Relaxed structures from a DFT study of these cases:
- an N vacancy with added Cl near the interface of Si3N4 on Si(001)
- an N vacancy near the interface of Si3N4 on Si(001)

They can include metastable forms and reference structures, such as a clean host or a free molecule. Learned potentials proposed many of the starting structures, and made any amorphous part.

A periodic cell (ClH18N71Si163, charge -2), relaxed in r2SCAN:
253
Lattice="11.5491 0 0 0 11.5491 0 0.5542 0.4135 28.1478" pbc="T T T"
N 6.843 3.511 0.015
N 11.387 4.999 0.051
Si 6.567 8.928 0.053
N 6.564 10.617 0.125
H 0.106 5.956 0.246
N 4.028 3.912 0.455
N 4.158 0.206 0.566
Si 9.712 0.439 0.804
Si 9.922 4.529 0.969
Si 9.715 8.444 0.983
Si 2.464 3.449 1.134
Si 5.63 3.783 1.212
Si 2.546 11.508 1.234
Si 2.811 7.719 1.319
Si 5.645 11.398 1.414
Si 5.203 7.816 1.54
Si 9.964 2.356 2.217
Si 2.118 5.66 2.336
Si 9.765 6.367 2.365
Si 5.879 5.793 2.505
Si 9.622 10.193 2.481
Si 5.983 1.908 2.575
Si 2.154 9.628 2.57
Si 2.254 1.799 2.692
Si 5.709 9.661 2.925
Si 8.026 2.164 3.716
Si 0.178 6.051 3.697
Si 0.195 2.147 3.785
Si 7.867 6.043 3.766
Si 0.092 9.881 3.765
Si 3.956 5.772 3.882
Si 7.815 9.845 3.947
Si 4.13 1.936 4.042
Si 3.83 9.728 4.213
Si 0.178 4.109 5.111
Si 7.921 4.078 5.119
Si 0.159 7.923 5.144
Si 0.156 0.226 5.19
Si 7.882 0.273 5.216
Si 7.843 7.886 5.24
Si 4.034 3.93 5.302
Si 3.934 7.699 5.324
Si 3.99 0.125 5.476
Si 9.823 4.066 6.517
Si 9.798 0.193 6.587
Si 2.054 4.036 6.571
Si 6.009 4.041 6.561
Si 2.007 7.848 6.622
Si 5.919 7.846 6.601
Si 9.798 7.866 6.554
Si 2.002 0.206 6.68
Si 5.995 0.199 6.669
Si 9.804 2.156 7.908
Si 9.796 5.957 7.934
Si 9.793 9.791 7.93
Si 2.035 2.155 7.984
Si 5.963 2.153 7.974
Si 2.041 5.937 7.97
Si 5.953 5.939 7.96
Si 2.052 9.78 7.97
Si 5.956 9.776 7.962
Si 4 2.16 9.299
Si 7.902 2.162 9.307
Si 11.678 2.161 9.346
Si 3.998 5.969 9.297
Si 7.871 5.964 9.317
Si 11.692 5.951 9.341
Si 4.003 9.794 9.301
Si 7.875 9.777 9.318
Si 11.695 9.774 9.342
Si 4.007 0.197 10.609
Si 7.877 0.207 10.613
Si 11.704 0.196 10.638
Si 3.989 4.075 10.685
Si 7.862 4.068 10.715
Si 11.701 4.072 10.739
Si 3.998 7.874 10.696
Si 7.864 7.866 10.71
Si 11.704 7.854 10.734
Si 5.937 0.25 11.94
Si 2.091 0.228 11.973
Si 5.904 4.088 12.046
Si 9.787 11.699 11.981
Si 2.093 4.099 12.09
Si 9.779 4.08 12.083
Si 9.774 7.819 12.087
Si 2.089 7.877 12.105
Si 5.924 7.894 12.064
Si 9.794 2.083 13.291
Si 5.948 9.906 13.303
Si 2.139 2.133 13.371
Si 5.844 2.139 13.357
Si 9.774 9.781 13.362
Si 2.054 9.884 13.35
Si 5.924 5.976 13.472
Si 9.788 5.947 13.551
Si 2.127 5.978 13.56
Si 7.835 2.029 14.551
Si 11.729 2.03 14.625
Si 4.011 10.107 14.613
Si 7.844 9.774 14.698
Si 11.686 9.798 14.74
Si 3.981 2.233 14.867
Si 7.807 5.876 14.896
Si 11.739 5.939 14.946
Si 4.083 6.069 14.969
Si 4.108 8.27 15.967
Si 7.791 11.745 15.973
Si 7.887 3.777 16.064
Si 11.739 3.819 16.1
Si 7.747 7.886 16.145
Si 11.524 11.743 16.06
Si 3.842 0.313 16.232
Si 11.816 7.953 16.233
Si 4.136 4.103 16.393
H 9.595 9.77 17.205
Si 9.806 3.16 17.274
Si 9.723 8.273 17.304
Si 9.62 0.692 17.379
Si 2.326 8.583 17.399
Si 5.928 11.729 17.394
Si 2.04 3.924 17.541
Si 5.883 8.556 17.471
Si 6.185 3.27 17.62
Si 1.743 11.665 17.573
N 6.025 10.157 18.199
N 2.036 10.098 18.288
N 6.252 1.584 18.453
N 2.745 7.378 18.587
Cl 2.99 2.283 18.693
N 5.644 7.392 18.749
N 9.782 4.042 18.833
H 6.362 6.671 18.781
H 6.782 10.122 18.894
N 6.653 4.35 18.966
N 1.31 4.683 18.964
H 11.559 7.184 18.977
Si 4.179 6.838 19.429
N 4.026 5.109 19.479
N 11.066 9.841 19.512
Si 9.832 11.085 19.509
Si 1.339 7.292 19.607
Si 9.792 8.632 19.613
Si 8.233 4.063 19.665
Si 11.322 4.204 19.688
Si 1.191 10.109 19.826
Si 0.523 1.09 20.07
N 8.646 9.943 20.091
Si 6.43 1.679 20.208
Si 5.387 4.302 20.212
Si 2.474 4.917 20.306
N 11.943 2.772 20.48
N 10.455 0.636 20.619
N 7.853 2.595 20.594
N 1.613 8.706 20.597
N 5.166 2.713 20.763
H 9.866 1.429 20.857
N 1.754 6.331 20.913
H 3.995 10.225 20.891
N 1.545 11.454 20.914
N 9.306 7.687 21.007
N 8.414 5.013 21.099
H 6.101 8.618 21.067
N 10.984 4.982 21.233
N 4.167 7.18 21.207
N 6.009 0.523 21.492
H 6.523 5.822 21.615
Si 2.592 7.737 21.569
Si 8.328 9.129 21.607
N 5.801 5.115 21.684
Si 9.637 6.085 21.689
N 3.106 4.34 21.82
N 6.603 9.146 21.781
Si 11.262 3.383 21.947
N 3.997 10.36 21.904
Si 8.309 3.552 21.986
Si 4.916 1.756 22.165
Si 4.296 5.7 22.217
Si 5.71 10.535 22.296
Si 2.657 11.428 22.272
N 3.206 1.527 22.368
N 9.791 2.745 22.381
H 11.603 8.719 22.469
Si 2.532 3.055 22.818
H 11.024 11.505 22.796
N 0.836 2.961 23.137
N 11.326 7.947 23.065
N 2.436 8.069 23.159
N 8.963 9.483 23.232
N 9.328 6.357 23.429
N 7.996 3.761 23.702
N 5.459 1.999 23.824
Si 9.832 8.04 23.834
N 10.902 11.463 23.811
N 8.233 0.901 23.852
Si 9.114 2.372 23.896
N 4.225 5.916 23.921
Si 1.121 7.409 23.949
N 2.129 10.808 23.865
N 6.062 10.791 24.007
N 1.371 5.762 24.069
Si 9.237 11.032 24.172
H 4.451 7.894 24.259
Si 6.601 0.847 24.449
N 3.078 3.489 24.368
Si 2.686 9.22 24.371
H 0.598 5.239 24.467
Si 8.405 5.275 24.476
Si 2.83 5.168 24.733
N 4.32 8.784 24.73
Si 12 2.71 24.785
Si 0.8 11.501 24.785
N 7.058 6.257 24.879
N 10.298 2.471 25.049
Si 5.506 5.602 25.014
Si 4.469 2.759 25.063
Si 5.58 9.738 25.297
N 1.413 8.393 25.361
N 1.294 1.459 25.515
N 10.103 8.36 25.561
N 5.238 4.103 25.784
N 11.964 4.055 25.849
N 8.812 10.801 25.851
N 9.121 4.825 26.009
N 6.588 0.982 26.19
Si 10.332 3.678 26.233
N 11.883 10.685 26.161
N 3.927 1.696 26.304
N 6.993 8.805 26.274
Si 11.665 9.005 26.282
Si 6.782 7.042 26.436
Si 8.823 9.191 26.356
N 2.817 5.314 26.471
N 4.767 10.552 26.527
N 5.208 6.482 26.563
Si 2.304 1.69 26.925
Si 5.044 0.609 27
H 4.074 10.003 27.017
Si 8.013 11.91 27.031
Si 1.415 4.546 27.128
Si 4.442 5.033 27.062
H 10.331 3.223 27.62
Si 8.589 5.043 27.675
N 7.815 6.553 27.67
Si 11.998 11.052 27.838
N 9.051 1.309 27.88
N 2.054 3.158 27.911
H 2.986 8.323 28.035
N 11.605 9.219 28.043
N 2.04 11.862 27.984
H 7.727 2.955 28.108
H 8.397 7.282 28.071
N 8.845 8.976 28.065

A periodic cell (ClH18N71Si163, charge +2), relaxed in HSE06:
253
Lattice="11.5491 0 0 0 11.5491 0 0.5542 0.4135 28.1478" pbc="T T T"
N 6.848 3.527 0.025
N 11.39 5.001 0.093
Si 6.551 8.944 0.05
N 6.536 10.631 0.118
H 0.077 5.973 0.247
N 4.031 3.935 0.471
N 4.15 0.218 0.576
Si 9.699 0.44 0.81
Si 9.918 4.538 0.987
Si 9.703 8.455 0.98
Si 2.477 3.461 1.151
Si 5.635 3.797 1.216
Si 2.546 11.517 1.248
Si 2.818 7.724 1.343
Si 5.637 11.41 1.416
Si 5.208 7.828 1.562
Si 9.963 2.357 2.217
Si 2.125 5.661 2.343
Si 9.767 6.378 2.374
Si 5.887 5.803 2.51
Si 9.625 10.198 2.487
Si 5.99 1.915 2.574
Si 2.17 9.637 2.586
Si 2.269 1.805 2.708
Si 5.717 9.677 2.934
Si 8.035 2.161 3.719
Si 0.187 6.057 3.695
Si 0.202 2.15 3.782
Si 7.874 6.048 3.771
Si 0.102 9.886 3.763
Si 3.967 5.773 3.883
Si 7.824 9.85 3.957
Si 4.149 1.935 4.054
Si 3.843 9.739 4.226
Si 0.191 4.112 5.098
Si 7.935 4.078 5.109
Si 0.174 7.93 5.132
Si 0.172 0.229 5.183
Si 7.9 0.276 5.218
Si 7.859 7.887 5.237
Si 4.054 3.931 5.297
Si 3.958 7.701 5.312
Si 4.012 0.129 5.491
Si 9.839 4.061 6.499
Si 9.819 7.865 6.541
Si 9.82 0.188 6.584
Si 2.07 4.038 6.552
Si 6.03 4.038 6.551
Si 5.939 7.845 6.592
Si 2.029 7.854 6.603
Si 2.018 0.212 6.677
Si 6.022 0.197 6.673
Si 9.827 2.158 7.898
Si 2.068 5.939 7.946
Si 5.984 5.938 7.946
Si 9.831 5.949 7.912
Si 9.822 9.782 7.929
Si 2.05 2.162 7.973
Si 5.991 2.155 7.968
Si 2.079 9.778 7.958
Si 5.986 9.769 7.958
Si 4.022 2.164 9.277
Si 7.928 2.159 9.295
Si 11.698 2.162 9.332
Si 11.723 5.941 9.316
Si 4.025 5.967 9.268
Si 7.913 5.95 9.285
Si 4.034 9.79 9.284
Si 7.905 9.764 9.314
Si 11.729 9.762 9.331
Si 4.037 0.198 10.578
Si 7.915 0.204 10.591
Si 11.73 0.19 10.609
Si 4.021 4.079 10.66
Si 7.902 4.07 10.69
Si 11.729 4.072 10.721
Si 7.913 7.836 10.682
Si 11.742 7.832 10.714
Si 4.04 7.864 10.671
Si 2.121 0.22 11.934
Si 5.971 0.237 11.904
Si 5.941 4.088 12.018
Si 5.976 7.841 12.029
Si 9.822 11.695 11.961
Si 2.129 4.097 12.065
Si 9.814 4.085 12.07
Si 9.816 7.817 12.074
Si 2.134 7.852 12.078
Si 6.06 9.86 13.219
Si 2.168 2.123 13.324
Si 5.906 2.136 13.307
Si 9.828 2.083 13.267
Si 9.827 9.781 13.344
Si 2.099 9.869 13.297
Si 5.942 5.946 13.486
Si 9.798 5.949 13.541
Si 2.162 5.956 13.551
Si 7.877 2.027 14.532
Si 4.119 9.972 14.463
Si 11.766 2.062 14.588
Si 7.906 9.756 14.682
Si 11.744 9.805 14.705
Si 4.028 2.216 14.778
Si 7.832 5.87 14.898
Si 11.758 5.988 14.901
Si 4.09 6.003 15.001
Si 4.149 8.239 15.95
Si 7.912 11.737 15.945
Si 11.663 3.884 16.038
Si 4.152 11.755 15.981
Si 11.652 11.768 16.021
Si 7.87 3.76 16.06
Si 7.782 7.881 16.14
Si 11.842 7.986 16.218
Si 4.119 3.978 16.443
Si 2.136 11.509 17.13
H 9.639 9.812 17.168
Si 9.733 0.722 17.346
Si 9.789 3.185 17.285
Si 9.756 8.311 17.291
Si 2.356 8.589 17.374
Si 6.077 11.698 17.388
Si 1.925 3.904 17.504
Si 5.916 8.537 17.464
Si 6.191 3.237 17.649
N 6.088 10.137 18.179
N 2.095 10.182 18.242
N 6.262 1.567 18.45
Cl 2.294 1.736 18.464
N 2.755 7.373 18.543
N 5.638 7.377 18.73
H 6.385 6.699 18.836
N 9.774 4.01 18.87
H 11.584 7.217 18.905
H 6.813 10.082 18.905
N 6.638 4.332 18.965
N 1.309 4.548 18.999
N 3.999 5.09 19.445
Si 4.179 6.824 19.417
N 11.079 9.915 19.487
Si 9.814 11.104 19.461
Si 1.353 7.337 19.559
Si 9.792 8.664 19.601
Si 8.208 4.066 19.697
Si 11.279 4.21 19.75
Si 1.195 10.143 19.774
N 8.654 9.97 20.053
Si 6.395 1.691 20.222
Si 5.353 4.291 20.203
Si 2.472 4.933 20.309
N 1.659 8.752 20.528
N 10.284 0.706 20.627
N 7.815 2.617 20.637
N 11.921 2.828 20.636
Si 11.864 1.185 20.748
N 5.09 2.698 20.715
H 9.633 1.485 20.77
N 1.733 6.36 20.856
H 3.992 10.308 20.867
N 1.443 11.491 20.938
N 9.289 7.735 20.986
N 8.389 5.047 21.102
H 6.097 8.659 21.051
N 10.954 5.061 21.248
N 4.151 7.165 21.185
N 5.977 0.55 21.497
Si 2.588 7.752 21.545
H 6.507 5.787 21.605
Si 8.321 9.175 21.599
N 5.771 5.097 21.667
Si 9.59 6.149 21.704
N 6.599 9.203 21.749
N 3.076 4.363 21.821
N 3.973 10.399 21.883
Si 8.262 3.606 22.028
Si 11.216 3.543 22.074
Si 4.882 1.777 22.17
Si 4.28 5.702 22.229
Si 5.697 10.564 22.308
Si 2.664 11.451 22.322
N 3.158 1.556 22.361
N 9.763 2.824 22.413
H 11.589 8.724 22.482
Si 2.509 3.093 22.849
H 11.069 11.219 22.871
N 11.297 7.934 23.042
N 2.399 8.087 23.128
N 0.811 2.991 23.182
N 8.972 9.531 23.205
N 9.28 6.404 23.427
N 7.96 3.801 23.733
N 5.427 2.013 23.819
Si 9.814 8.076 23.837
N 10.892 11.474 23.834
N 8.216 0.94 23.858
Si 9.083 2.416 23.931
N 4.212 5.934 23.922
Si 1.097 7.411 23.94
N 2.096 10.822 23.854
N 6.049 10.809 24.007
N 1.356 5.767 24.092
Si 9.211 11.067 24.187
H 4.43 7.912 24.26
N 3.068 3.509 24.381
Si 2.659 9.223 24.364
Si 6.581 0.867 24.457
Si 8.38 5.318 24.504
H 0.612 5.273 24.582
N 4.298 8.816 24.702
Si 11.985 2.73 24.84
Si 2.824 5.188 24.759
Si 0.791 11.524 24.821
N 7.034 6.29 24.897
Si 5.487 5.63 25.033
N 10.281 2.501 25.07
Si 4.457 2.776 25.084
N 1.383 8.414 25.334
Si 5.56 9.755 25.306
N 1.289 1.474 25.536
N 10.086 8.401 25.55
N 5.216 4.129 25.79
N 8.781 10.824 25.85
N 11.95 4.075 25.888
N 9.117 4.871 26.018
N 6.568 1.002 26.19
N 11.893 10.698 26.183
N 3.916 1.709 26.316
Si 10.31 3.712 26.26
N 6.971 8.829 26.285
Si 11.648 9.025 26.284
Si 8.804 9.217 26.362
N 2.804 5.328 26.49
Si 6.76 7.066 26.458
N 4.74 10.568 26.525
N 5.184 6.504 26.57
Si 5.033 0.618 27.012
Si 2.303 1.703 26.958
H 4.055 10.018 27.022
Si 7.991 11.928 27.04
Si 4.43 5.051 27.08
Si 1.412 4.557 27.165
H 10.275 3.23 27.64
Si 8.578 5.073 27.691
N 7.791 6.576 27.691
N 9.038 1.309 27.894
N 2.06 3.171 27.939
Si 11.994 11.057 27.861
N 11.592 9.227 28.043
N 2.028 11.876 28.011
H 7.737 2.974 28.119
H 8.376 7.308 28.08
H 2.999 8.328 28.06
N 8.832 8.995 28.066

A periodic cell (ClH18N71Si163, charge +1, net moment 1 μB), relaxed in HSE06:
253
Lattice="11.5491 0 0 0 11.5491 0 0.5542 0.4135 28.1478" pbc="T T T"
N 6.846 3.525 0.03
Si 6.546 8.94 0.041
N 11.391 4.998 0.094
N 6.537 10.627 0.124
H 0.063 5.977 0.227
N 4.026 3.934 0.466
N 4.145 0.221 0.576
Si 9.696 0.444 0.801
Si 9.915 4.539 0.983
Si 9.702 8.458 0.974
Si 2.471 3.458 1.142
Si 5.628 3.796 1.213
Si 2.54 11.518 1.24
Si 2.816 7.723 1.345
Si 5.633 11.408 1.412
Si 5.206 7.83 1.562
Si 9.96 2.358 2.215
Si 2.122 5.66 2.343
Si 9.768 6.38 2.372
Si 5.883 5.803 2.51
Si 9.624 10.2 2.484
Si 5.985 1.914 2.572
Si 2.167 9.639 2.584
Si 2.265 1.805 2.704
Si 5.714 9.678 2.934
Si 8.032 2.162 3.718
Si 0.186 6.059 3.696
Si 0.2 2.151 3.781
Si 7.873 6.049 3.769
Si 0.1 9.886 3.763
Si 3.965 5.774 3.885
Si 7.823 9.851 3.955
Si 4.146 1.936 4.053
Si 3.84 9.741 4.226
Si 0.191 4.113 5.1
Si 7.935 4.08 5.11
Si 0.175 7.931 5.135
Si 0.172 0.23 5.183
Si 7.899 0.276 5.218
Si 7.859 7.888 5.237
Si 4.054 3.932 5.299
Si 3.957 7.702 5.314
Si 4.011 0.131 5.492
Si 9.84 4.062 6.501
Si 9.82 7.867 6.543
Si 9.82 0.191 6.585
Si 2.071 4.039 6.556
Si 6.03 4.04 6.555
Si 5.94 7.847 6.594
Si 2.03 7.854 6.608
Si 2.018 0.214 6.68
Si 6.022 0.198 6.675
Si 9.83 2.159 7.901
Si 9.834 5.951 7.915
Si 9.824 9.785 7.931
Si 2.052 2.163 7.978
Si 5.993 2.157 7.972
Si 2.071 5.94 7.953
Si 5.987 5.941 7.953
Si 2.081 9.78 7.963
Si 5.989 9.771 7.962
Si 4.025 2.166 9.283
Si 7.932 2.161 9.299
Si 11.7 2.164 9.337
Si 11.725 5.943 9.324
Si 4.029 5.97 9.279
Si 7.918 5.954 9.292
Si 4.036 9.793 9.289
Si 7.909 9.768 9.318
Si 11.73 9.764 9.336
Si 4.04 0.2 10.585
Si 7.921 0.206 10.596
Si 11.733 0.193 10.616
Si 4.026 4.079 10.669
Si 7.908 4.072 10.695
Si 11.733 4.073 10.728
Si 7.925 7.841 10.69
Si 11.746 7.836 10.721
Si 4.045 7.87 10.681
Si 2.124 0.224 11.942
Si 5.976 0.239 11.909
Si 5.949 4.085 12.026
Si 5.988 7.848 12.034
Si 9.826 11.698 11.97
Si 2.133 4.098 12.074
Si 9.818 4.086 12.078
Si 9.825 7.825 12.091
Si 2.136 7.858 12.088
Si 6.076 9.866 13.228
Si 2.172 2.125 13.336
Si 5.915 2.133 13.319
Si 9.831 2.084 13.277
Si 2.101 9.876 13.31
Si 9.839 9.792 13.365
Si 5.954 5.95 13.485
Si 9.808 5.95 13.551
Si 2.167 5.96 13.557
Si 7.886 2.015 14.549
Si 4.13 9.974 14.461
Si 11.767 2.063 14.6
Si 7.916 9.771 14.703
Si 11.754 9.83 14.736
Si 4.036 2.217 14.786
Si 7.838 5.871 14.904
Si 11.767 5.985 14.916
Si 4.105 6.011 14.995
Si 4.154 8.243 15.949
Si 4.155 11.749 15.981
Si 7.951 11.744 15.991
Si 11.652 0.247 16.067
Si 7.876 3.757 16.063
Si 11.674 3.877 16.054
Si 7.79 7.883 16.145
Si 11.842 7.991 16.223
Si 4.125 3.998 16.435
H 9.641 9.81 17.159
Si 2.147 11.532 17.156
Si 9.79 3.184 17.296
Si 9.758 8.314 17.304
Si 9.765 0.727 17.437
Si 2.359 8.594 17.371
Si 6.084 11.698 17.387
Si 1.949 3.899 17.513
Si 5.919 8.535 17.465
Si 6.191 3.241 17.651
N 6.093 10.135 18.178
N 2.097 10.176 18.224
N 6.256 1.571 18.448
Cl 2.533 1.794 18.427
N 2.755 7.362 18.525
N 5.633 7.37 18.722
H 6.385 6.701 18.845
N 9.754 4.04 18.856
H 11.587 7.203 18.887
H 6.82 10.081 18.903
N 6.629 4.336 18.965
N 1.309 4.543 18.994
N 3.99 5.084 19.445
Si 4.172 6.817 19.41
Si 1.351 7.337 19.547
N 11.07 9.887 19.504
Si 9.788 8.661 19.616
Si 9.826 11.114 19.583
Si 8.2 4.068 19.7
Si 11.272 4.185 19.74
Si 1.197 10.167 19.773
N 8.636 9.947 20.071
Si 6.388 1.688 20.224
Si 5.342 4.282 20.204
Si 2.457 4.933 20.308
Si 11.858 1.094 20.369
N 1.671 8.751 20.499
N 7.79 2.627 20.638
N 11.849 2.773 20.575
N 5.076 2.689 20.713
N 1.724 6.363 20.849
N 10.293 0.569 20.867
H 3.977 10.274 20.887
N 1.494 11.479 20.913
N 9.285 7.714 20.995
N 8.381 5.042 21.113
H 6.075 8.636 21.08
H 9.688 1.337 21.158
N 10.952 5.02 21.249
N 4.144 7.16 21.179
N 5.973 0.544 21.499
Si 2.579 7.76 21.531
H 6.503 5.771 21.607
Si 8.309 9.152 21.61
N 5.759 5.089 21.668
Si 9.603 6.124 21.704
N 3.064 4.361 21.818
N 6.585 9.186 21.767
N 3.968 10.392 21.9
Si 11.203 3.456 22.026
Si 8.25 3.596 22.03
Si 4.868 1.767 22.168
Si 4.268 5.698 22.221
Si 5.685 10.557 22.309
Si 2.633 11.45 22.29
N 3.156 1.553 22.37
N 9.735 2.796 22.419
H 11.573 8.758 22.507
Si 2.492 3.082 22.839
H 10.981 11.496 22.831
N 11.294 7.946 23.043
N 2.397 8.095 23.118
N 0.799 3 23.174
N 8.95 9.513 23.223
N 9.29 6.391 23.432
N 7.949 3.8 23.74
N 5.423 2.011 23.819
Si 9.809 8.068 23.836
N 10.872 11.489 23.844
N 8.205 0.932 23.872
Si 9.068 2.411 23.94
N 4.206 5.934 23.918
Si 1.096 7.419 23.93
N 2.091 10.831 23.855
N 6.04 10.806 24.012
N 1.357 5.777 24.083
Si 9.208 11.059 24.189
H 4.415 7.914 24.265
Si 2.651 9.238 24.349
N 3.057 3.508 24.374
Si 6.571 0.863 24.457
H 0.598 5.268 24.526
Si 8.38 5.315 24.501
Si 2.816 5.186 24.749
N 4.284 8.814 24.712
Si 11.973 2.733 24.823
Si 0.776 11.526 24.801
N 7.031 6.287 24.898
Si 5.482 5.626 25.025
N 10.269 2.513 25.074
Si 4.446 2.774 25.072
N 1.381 8.417 25.329
Si 5.548 9.755 25.304
N 1.273 1.478 25.535
N 10.082 8.392 25.555
N 5.21 4.125 25.785
N 11.947 4.079 25.88
N 8.779 10.819 25.858
N 9.112 4.878 26.025
N 6.56 0.998 26.194
N 11.879 10.7 26.17
N 3.908 1.709 26.313
Si 10.311 3.721 26.257
N 6.967 8.824 26.292
Si 11.645 9.026 26.271
Si 8.803 9.211 26.361
N 2.8 5.326 26.485
Si 6.754 7.06 26.455
N 4.742 10.564 26.536
N 5.179 6.5 26.568
Si 2.291 1.703 26.944
Si 5.025 0.62 27.007
H 4.032 10.024 27.008
Si 7.986 11.924 27.038
Si 4.425 5.047 27.071
Si 1.407 4.556 27.154
H 10.278 3.243 27.64
Si 8.572 5.074 27.691
N 7.777 6.573 27.7
Si 11.986 11.059 27.845
N 9.026 1.312 27.898
N 2.052 3.171 27.936
N 11.589 9.232 28.037
N 2.021 11.877 28.006
H 7.736 2.971 28.121
H 8.368 7.306 28.078
H 2.993 8.325 28.064
N 8.827 8.988 28.068
